{"formula": "1T-HfSe2 monolayer, free-standing, with one top-side Se point vacancy and one Nb atom", "xc": "HSE06+rVV10 on r2SCAN+rVV10 geometries", "remark": "the same calculation in r2SCAN+rVV10 missed its lab check; may not be converged", "transition-state energy for passing through the sheet, relative to an adatom on the pristine sheet [eV]": 1.77}
{"formula": "one In adatom on free-standing graphene with an isolated C vacancy at a biaxial tensile strain of 6%", "xc": "rev-vdW-DF2 on r2SCAN+rVV10 geometries", "remark": "the same calculation in r2SCAN+rVV10 missed its lab check", "ΔE at the most stable site, relative to an adatom on the defect-free sheet [eV]": -2.28, "transition-state energy for passing through the sheet, relative to an adatom on the pristine sheet [eV]": -1.74}